Relaxed structures from a DFT study of the Se vacancy at the Zn core of the 30° Shockley partial in ZnSe (F-43m)

They can include metastable forms and reference structures, such as a clean host or a free molecule. Learned potentials proposed many of the starting structures, and made any amorphous part.

The defect in the dipole's cell (Se287Zn288, charge -1, net moment 1 μB), relaxed in r2SCAN:
575
Lattice="21.4935 -19.6491 0.9503 20.2659 19.6491 -1.1305 0 0 16.0278" pbc="T T T"
Se 11.004 9.37 -0.532
Zn 27.24 10.269 -0.528
Se 27.236 12.699 -0.489
Se 15.69 6.111 -0.376
Se 22.666 6.137 -0.354
Zn 24.96 6.985 -0.418
Se 17.985 9.386 -0.377
Se 24.936 9.426 -0.434
Zn 13.326 10.184 -0.436
Zn 20.3 10.212 -0.379
Se 13.347 12.659 -0.436
Se 20.309 12.666 -0.357
Zn 15.677 13.47 -0.365
Zn 22.627 13.504 -0.391
Zn 22.738 3.688 -0.278
Zn 18.002 6.927 -0.345
Se 22.659 15.952 -0.322
Zn 18.057 16.764 -0.275
Zn 20.648 0.409 -0.08
Zn 13.701 0.387 -0.03
Se 16.179 -3.69 0.147
Se 23.159 -3.661 0.099
Zn 18.467 -2.862 0.086
Zn 25.466 -2.831 0.162
Se 13.927 -6.967 0.326
Se 27.863 -6.961 0.258
Se 30.238 -3.681 0.322
Zn 11.55 -2.865 0.287
Zn 30.201 -6.186 0.365
Zn 9.293 -6.145 0.537
Se 9.275 -3.728 0.612
Zn 32.604 -2.857 0.557
Zn 30.479 0.621 0.602
Se 37.218 -3.717 0.657
Zn 4.719 -2.85 0.744
Se 32.68 -0.401 0.8
Se 39.642 -0.424 0.793
Zn 37.343 0.404 0.822
Se 4.794 -0.4 0.852
Zn 2.525 0.426 0.947
Zn 9.389 0.277 1.048
Se 37.55 2.854 1.044
Zn 5.111 3.67 1.191
Zn 33.009 3.744 1.154
Se 33.044 6.178 1.252
Se 9.815 2.76 1.366
Se 30.708 2.953 1.358
Zn 7.51 6.887 1.401
Se 12.163 6.04 1.539
Zn 28.41 7.039 1.454
Se 28.404 9.465 1.466
Zn 26.084 13.516 1.53
Zn 12.173 3.531 1.592
Zn 26.176 3.715 1.636
Se 26.13 6.159 1.577
Zn 14.477 6.882 1.615
Zn 21.492 6.946 1.649
Se 14.488 9.36 1.575
Se 21.464 9.397 1.623
Zn 16.808 10.185 1.622
Zn 23.772 10.235 1.577
Se 16.83 12.65 1.638
Se 23.77 12.677 1.604
Se 16.962 2.848 1.727
Se 23.911 2.852 1.732
Zn 19.26 3.667 1.745
Se 19.187 6.122 1.664
Zn 19.153 13.48 1.651
Se 19.198 15.937 1.719
Zn 21.526 16.78 1.695
Se 21.855 -0.411 1.923
Zn 17.165 0.397 1.918
Zn 24.162 0.41 1.875
Se 14.895 -0.427 1.974
Se 28.765 -0.428 2.024
Se 24.238 -16.768 2.103
Zn 19.605 -15.956 2.125
Se 19.649 -3.679 2.098
Zn 14.983 -2.871 2.138
Zn 21.95 -2.862 2.086
Se 19.683 -13.501 2.202
Se 26.65 -13.509 2.224
Zn 22.006 -12.681 2.186
Se 22.032 -10.221 2.21
Zn 17.405 -9.398 2.246
Zn 24.353 -9.417 2.23
Se 17.389 -6.952 2.227
Se 24.351 -6.953 2.197
Zn 26.672 -6.163 2.249
Zn 19.693 -6.13 2.181
Se 26.642 -3.696 2.166
Zn 28.945 -2.861 2.241
Zn 15.093 -12.664 2.282
Se 29.013 -10.272 2.322
Se 15.097 -10.224 2.322
Zn 12.753 -6.138 2.331
Se 12.712 -3.717 2.283
Zn 31.337 -9.467 2.415
Se 31.36 -6.982 2.382
Zn 10.46 -9.39 2.473
Se 10.449 -6.965 2.524
Zn 33.69 -6.174 2.516
Se 33.723 -3.698 2.581
Zn 8.134 -2.824 2.627
Se 5.826 -3.704 2.732
Zn 36.07 -2.89 2.664
Se 36.165 -0.425 2.821
Zn 40.823 0.414 2.804
Zn 33.885 0.459 2.818
Se 1.352 -0.41 2.939
Zn 6.009 0.365 2.863
Se 8.222 -0.464 2.977
Zn 36.429 3.698 3.057
Se 6.255 2.839 3.195
Se 34.106 2.882 3.157
Zn 31.899 7.004 3.271
Zn 8.658 3.498 3.383
Zn 29.571 3.766 3.381
Se 8.666 6.027 3.409
Se 29.587 6.195 3.422
Zn 10.985 6.864 3.523
Se 11.002 9.355 3.48
Zn 27.239 10.264 3.482
Se 27.236 12.692 3.519
Se 13.437 2.795 3.635
Se 15.686 6.103 3.628
Zn 24.961 6.973 3.584
Se 17.982 9.382 3.628
Se 24.936 9.415 3.571
Zn 13.323 10.176 3.571
Zn 20.297 10.211 3.627
Se 13.347 12.652 3.577
Se 20.306 12.665 3.65
Zn 15.676 13.466 3.642
Zn 22.624 13.505 3.616
Se 27.33 2.879 3.655
Zn 15.732 3.635 3.704
Zn 22.74 3.677 3.731
Se 22.667 6.127 3.652
Zn 17.998 6.922 3.66
Se 22.657 15.953 3.687
Zn 18.056 16.762 3.731
Se 20.45 2.85 3.76
Se 11.451 -0.512 3.861
Se 18.357 -0.417 3.936
Se 25.254 -0.432 3.949
Zn 20.648 0.402 3.912
Zn 27.501 0.453 3.924
Zn 13.662 0.32 3.983
Se 20.746 -16.78 4.12
Zn 23.084 -15.955 4.108
Se 16.166 -3.688 4.15
Se 23.125 -3.688 4.109
Zn 18.457 -2.865 4.091
Zn 25.435 -2.884 4.142
Se 23.157 -13.494 4.186
Zn 18.542 -12.676 4.214
Zn 25.492 -12.692 4.221
Se 18.559 -10.225 4.244
Se 25.52 -10.223 4.238
Zn 20.873 -9.407 4.215
Se 20.861 -6.952 4.188
Zn 16.214 -6.13 4.231
Zn 23.173 -6.145 4.193
Se 16.227 -13.503 4.274
Zn 13.936 -9.401 4.333
Zn 27.853 -9.433 4.308
Se 13.917 -6.968 4.329
Se 27.861 -6.954 4.265
Se 30.202 -3.643 4.268
Zn 11.569 -2.847 4.326
Zn 30.183 -6.133 4.354
Se 11.622 -10.215 4.458
Zn 9.289 -6.134 4.548
Se 9.275 -3.723 4.609
Zn 32.549 -2.906 4.587
Se 37.215 -3.718 4.663
Zn 4.717 -2.85 4.755
Se 39.653 -0.425 4.799
Zn 37.364 0.41 4.835
Se 4.79 -0.4 4.875
Se 32.765 -0.424 4.857
Zn 2.519 0.425 4.958
Se 37.55 2.859 5.052
Zn 5.097 3.674 5.183
Zn 33.056 3.777 5.192
Se 33.052 6.199 5.266
Zn 30.728 0.654 5.368
Se 9.897 2.765 5.439
Se 30.73 3.021 5.423
Zn 7.504 6.902 5.377
Zn 28.423 7.007 5.44
Se 12.183 6.082 5.547
Se 28.409 9.439 5.463
Zn 26.09 13.521 5.534
Zn 12.207 3.599 5.59
Se 26.132 6.157 5.583
Zn 14.499 6.901 5.62
Se 14.494 9.373 5.584
Se 21.464 9.396 5.627
Zn 16.814 10.191 5.629
Zn 23.771 10.238 5.577
Se 16.831 12.654 5.646
Se 23.774 12.682 5.608
Se 16.959 2.846 5.73
Se 23.906 2.855 5.749
Zn 26.175 3.718 5.653
Se 19.186 6.118 5.669
Zn 21.49 6.944 5.652
Zn 19.153 13.482 5.658
Se 19.195 15.939 5.728
Zn 21.521 16.782 5.702
Zn 10.276 0.277 5.767
Zn 19.257 3.662 5.75
Zn 17.174 0.396 5.932
Zn 24.082 0.412 5.936
Se 14.902 -0.432 5.992
Se 21.801 -0.422 5.951
Se 28.707 -0.41 5.98
Se 24.229 -16.768 6.11
Zn 19.609 -15.955 6.132
Se 19.635 -3.685 6.105
Zn 21.935 -2.872 6.097
Se 19.686 -13.501 6.21
Se 26.646 -13.505 6.226
Zn 22.01 -12.681 6.195
Se 22.035 -10.221 6.218
Zn 24.357 -9.415 6.238
Se 17.384 -6.953 6.232
Se 24.353 -6.951 6.204
Zn 19.688 -6.135 6.187
Se 26.644 -3.682 6.165
Zn 14.993 -2.873 6.158
Zn 28.968 -2.885 6.225
Zn 15.105 -12.654 6.291
Se 29.011 -10.262 6.32
Se 15.096 -10.218 6.328
Zn 17.405 -9.397 6.252
Zn 12.755 -6.156 6.346
Zn 26.673 -6.153 6.254
Se 12.724 -3.734 6.302
Zn 31.335 -9.452 6.416
Se 31.349 -6.964 6.374
Zn 10.46 -9.402 6.478
Se 10.449 -6.976 6.526
Zn 33.684 -6.18 6.529
Se 33.721 -3.705 6.596
Zn 8.165 -2.857 6.644
Se 5.841 -3.694 6.738
Zn 36.071 -2.902 6.676
Se 36.216 -0.438 6.845
Zn 40.816 0.416 6.82
Se 1.343 -0.409 6.949
Se 8.212 -0.437 6.903
Zn 5.976 0.441 6.87
Zn 33.966 0.456 6.891
Zn 36.446 3.703 7.076
Se 6.268 2.883 7.191
Se 34.124 2.885 7.185
Zn 31.907 7.011 7.295
Zn 8.668 3.618 7.369
Se 8.66 6.1 7.403
Se 29.587 6.222 7.441
Zn 29.565 3.806 7.467
Zn 10.997 6.881 7.535
Se 11.004 9.371 7.486
Zn 27.243 10.258 7.477
Se 27.238 12.689 7.521
Se 13.449 2.824 7.641
Se 15.69 6.108 7.637
Zn 24.957 6.984 7.585
Se 17.985 9.383 7.634
Se 24.936 9.423 7.572
Zn 13.326 10.184 7.582
Zn 20.299 10.211 7.632
Se 13.347 12.658 7.59
Zn 22.625 13.505 7.621
Se 27.334 2.888 7.67
Zn 15.753 3.644 7.717
Zn 22.733 3.683 7.744
Se 22.666 6.132 7.658
Zn 18.003 6.924 7.667
Se 20.308 12.665 7.654
Zn 15.677 13.466 7.653
Se 22.658 15.953 7.69
Zn 18.055 16.762 7.743
Se 20.446 2.851 7.771
Se 11.457 -0.466 7.937
Se 18.359 -0.418 7.956
Se 25.266 -0.42 7.966
Zn 13.704 0.384 7.983
Zn 20.646 0.405 7.954
Zn 27.518 0.466 7.977
Se 20.743 -16.778 8.131
Zn 23.083 -15.954 8.119
Se 23.124 -3.683 8.115
Zn 18.463 -2.866 8.105
Zn 25.432 -2.875 8.139
Se 23.16 -13.493 8.196
Zn 18.547 -12.673 8.223
Zn 25.498 -12.694 8.231
Se 25.523 -10.224 8.247
Zn 20.874 -9.404 8.221
Se 20.862 -6.949 8.195
Zn 16.218 -6.134 8.241
Zn 23.173 -6.14 8.197
Se 16.175 -3.693 8.164
Se 16.232 -13.499 8.284
Se 18.56 -10.222 8.251
Zn 13.939 -9.403 8.345
Zn 27.856 -9.438 8.317
Se 13.922 -6.972 8.342
Se 27.862 -6.955 8.271
Se 30.196 -3.626 8.278
Zn 11.551 -2.868 8.301
Zn 30.181 -6.122 8.352
Se 11.624 -10.209 8.47
Zn 9.294 -6.15 8.55
Se 9.276 -3.732 8.624
Zn 32.551 -2.896 8.602
Se 37.215 -3.721 8.677
Zn 4.718 -2.848 8.756
Se 39.654 -0.425 8.819
Se 4.792 -0.398 8.864
Se 32.769 -0.424 8.875
Zn 37.363 0.409 8.881
Zn 2.523 0.428 8.959
Zn 9.392 0.277 9.06
Se 37.55 2.859 9.074
Zn 5.111 3.672 9.204
Zn 33.061 3.767 9.233
Se 33.058 6.194 9.282
Se 9.816 2.759 9.379
Zn 7.511 6.892 9.415
Zn 30.762 0.662 9.494
Se 30.733 3.033 9.474
Zn 28.416 7.031 9.456
Se 28.407 9.459 9.471
Zn 26.084 13.516 9.536
Zn 12.174 3.53 9.605
Se 12.164 6.04 9.553
Se 26.126 6.182 9.585
Zn 14.479 6.88 9.628
Se 14.49 9.357 9.589
Se 21.464 9.398 9.634
Zn 16.81 10.182 9.636
Zn 23.771 10.236 9.584
Se 23.77 12.678 9.614
Se 16.962 2.848 9.742
Zn 26.161 3.748 9.655
Se 19.187 6.122 9.677
Zn 21.492 6.947 9.661
Se 16.833 12.646 9.653
Zn 19.155 13.478 9.664
Se 19.201 15.934 9.733
Zn 21.528 16.779 9.708
Se 23.905 2.86 9.757
Zn 19.26 3.667 9.763
Zn 17.165 0.397 9.939
Se 14.895 -0.427 9.991
Se 21.848 -0.408 9.976
Se 28.713 -0.383 10.023
Zn 24.149 0.42 9.989
Se 24.238 -16.766 10.116
Zn 19.608 -15.954 10.146
Se 19.65 -3.677 10.118
Zn 21.951 -2.86 10.112
Se 19.685 -13.499 10.22
Se 26.651 -13.506 10.238
Zn 22.009 -12.678 10.202
Se 22.035 -10.218 10.225
Zn 24.356 -9.411 10.243
Se 17.391 -6.949 10.243
Se 24.355 -6.946 10.209
Zn 19.695 -6.128 10.196
Se 26.641 -3.679 10.162
Zn 14.983 -2.871 10.156
Zn 28.946 -2.853 10.225
Zn 15.108 -12.654 10.304
Se 29.013 -10.265 10.336
Se 15.101 -10.217 10.339
Zn 17.409 -9.394 10.261
Zn 12.754 -6.138 10.347
Zn 26.674 -6.15 10.256
Se 12.712 -3.717 10.299
Zn 31.334 -9.447 10.423
Se 31.352 -6.957 10.371
Zn 10.462 -9.391 10.49
Se 10.449 -6.966 10.538
Zn 33.684 -6.162 10.541
Se 33.711 -3.691 10.617
Zn 8.134 -2.824 10.637
Se 5.825 -3.704 10.742
Zn 36.062 -2.895 10.685
Zn 40.834 0.415 10.828
Se 36.174 -0.435 10.866
Zn 6.008 0.366 10.875
Se 8.221 -0.464 10.988
Se 1.36 -0.411 10.955
Zn 33.879 0.39 11.032
Zn 36.424 3.694 11.096
Se 6.256 2.84 11.207
Se 34.114 2.853 11.215
Zn 31.906 7.017 11.306
Zn 8.659 3.499 11.395
Se 8.667 6.029 11.421
Se 29.584 6.25 11.449
Zn 29.559 3.836 11.534
Zn 10.985 6.869 11.533
Se 11.001 9.361 11.486
Zn 27.238 10.273 11.483
Se 27.236 12.7 11.526
Se 13.437 2.797 11.649
Se 15.688 6.103 11.642
Zn 24.957 6.987 11.599
Se 17.985 9.382 11.642
Se 24.935 9.428 11.581
Zn 13.324 10.176 11.583
Zn 20.3 10.211 11.641
Se 13.349 12.65 11.589
Zn 22.627 13.503 11.629
Se 27.317 2.939 11.656
Zn 15.732 3.636 11.718
Se 22.665 6.137 11.667
Zn 18 6.922 11.673
Se 20.309 12.665 11.663
Zn 15.678 13.464 11.657
Se 22.659 15.951 11.7
Zn 18.059 16.759 11.745
Se 20.449 2.856 11.78
Zn 22.739 3.688 11.755
Se 11.448 -0.509 11.874
Se 18.357 -0.413 11.961
Se 25.412 -0.371 12.002
Zn 13.66 0.322 11.996
Zn 20.645 0.409 11.954
Se 20.752 -16.779 12.137
Zn 23.088 -15.952 12.123
Se 23.159 -3.662 12.127
Zn 18.461 -2.861 12.111
Zn 25.461 -2.82 12.126
Se 23.161 -13.49 12.202
Zn 18.543 -12.674 12.233
Zn 25.495 -12.687 12.236
Zn 20.877 -9.398 12.229
Se 20.873 -6.94 12.202
Zn 16.218 -6.126 12.248
Zn 23.185 -6.124 12.202
Se 16.171 -3.685 12.167
Zn 27.727 0.545 12.153
Se 16.228 -13.506 12.296
Se 18.564 -10.221 12.259
Se 25.524 -10.216 12.252
Zn 27.856 -9.424 12.321
Se 13.921 -6.962 12.345
Se 27.867 -6.939 12.277
Zn 30.195 -6.117 12.345
Se 30.224 -3.599 12.264
Zn 11.568 -2.844 12.339
Zn 13.941 -9.395 12.352
Se 11.628 -10.203 12.477
Zn 9.29 -6.129 12.56
Se 9.275 -3.719 12.622
Zn 32.601 -2.737 12.614
Se 37.221 -3.725 12.677
Zn 4.719 -2.851 12.767
Se 39.663 -0.429 12.819
Se 4.795 -0.401 12.888
Se 32.436 -0.327 12.871
Zn 37.373 0.398 12.87
Zn 2.525 0.425 12.973
Se 37.562 2.852 13.075
Zn 5.1 3.675 13.196
Zn 32.982 3.708 13.239
Se 33.03 6.154 13.287
Zn 7.505 6.903 13.39
Se 9.897 2.766 13.452
Se 30.662 2.907 13.474
Zn 28.407 7.057 13.455
Se 28.403 9.48 13.476
Zn 26.091 13.522 13.547
Zn 12.206 3.602 13.603
Se 12.183 6.085 13.558
Se 26.126 6.185 13.599
Zn 14.499 6.901 13.633
Se 14.496 9.373 13.596
Se 21.466 9.401 13.643
Zn 16.816 10.19 13.643
Zn 23.774 10.24 13.595
Se 23.776 12.684 13.624
Se 16.957 2.851 13.745
Zn 26.175 3.746 13.664
Se 19.186 6.124 13.685
Zn 21.492 6.95 13.669
Se 16.834 12.653 13.661
Zn 19.156 13.481 13.672
Se 19.199 15.936 13.741
Zn 21.525 16.78 13.716
Zn 10.276 0.278 13.782
Se 23.912 2.862 13.762
Zn 19.256 3.669 13.766
Zn 17.166 0.402 13.948
Se 14.898 -0.428 14.007
Se 21.851 -0.405 13.967
Zn 24.15 0.414 13.951
Zn 29.587 0.676 14.002
Se 24.233 -16.767 14.124
Zn 19.613 -15.953 14.15
Se 19.654 -3.677 14.12
Zn 21.955 -2.854 14.113
Se 19.688 -13.498 14.226
Se 26.648 -13.504 14.239
Zn 22.011 -12.676 14.21
Se 22.037 -10.215 14.233
Se 17.391 -6.953 14.246
Se 24.356 -6.941 14.219
Zn 19.695 -6.128 14.202
Se 26.652 -3.657 14.184
Zn 14.993 -2.869 14.172
Zn 15.079 -12.674 14.308
Se 29.013 -10.26 14.332
Se 15.094 -10.231 14.343
Zn 17.402 -9.4 14.266
Zn 24.36 -9.41 14.252
Zn 26.672 -6.159 14.269
Se 12.725 -3.728 14.316
Zn 29.02 -3.357 14.3
Zn 31.337 -9.451 14.424
Se 31.349 -6.96 14.376
Zn 12.758 -6.149 14.361
Zn 10.462 -9.387 14.494
Se 10.45 -6.963 14.54
Zn 33.684 -6.166 14.531
Se 33.732 -3.696 14.586
Zn 8.165 -2.856 14.658
Zn 36.077 -2.887 14.682
Se 5.841 -3.692 14.752
Se 36.155 -0.429 14.834
Zn 33.834 0.38 14.778
Zn 40.825 0.414 14.834
Se 8.212 -0.435 14.918
Zn 5.976 0.441 14.885
Se 1.351 -0.411 14.964
Zn 36.417 3.691 15.08
Se 34.118 2.83 15.189
Se 6.268 2.883 15.205
Zn 31.905 7.025 15.299
Zn 8.668 3.617 15.383
Zn 29.579 3.898 15.436
Se 8.661 6.099 15.416
Se 29.574 6.296 15.452
Zn 10.997 6.881 15.547
Se 13.447 2.828 15.655
Se 27.346 2.914 15.663
Zn 15.752 3.648 15.732
Se 20.448 2.857 15.782
Se 25.441 -0.384 15.929
Zn 27.778 0.464 15.865
Se 11.455 -0.463 15.953
Se 18.361 -0.414 15.962
Se 20.751 -16.78 16.145
Zn 23.087 -15.954 16.133
Se 23.161 -13.493 16.209
Zn 18.538 -12.675 16.235
Zn 25.498 -12.696 16.244
Zn 20.875 -9.398 16.236
Se 20.871 -6.941 16.208
Zn 23.183 -6.123 16.217
Se 16.223 -13.508 16.295
Se 18.561 -10.222 16.265
Se 25.522 -10.225 16.26
Zn 27.856 -9.447 16.331
Zn 16.222 -6.131 16.252
Zn 13.944 -9.398 16.356
Se 11.629 -10.196 16.481
